## ScZrCu4Ga2 [P-6m2], neutral Cu vacancy (next to 4 Cu, 3 Ga, 3 Sc and 1 Zr), 32-atom cell
DFT (r2SCAN) results
near-Fermi-level density of states (DOS, window half-width ≈ 0.4 eV): 0.457 states/eV per atom

## Mg$_{8}$N$_{4}$HF$_{3}$ [R-3m]
hybrid DFT (HSE06) results
heat of formation: -1.49 eV/atom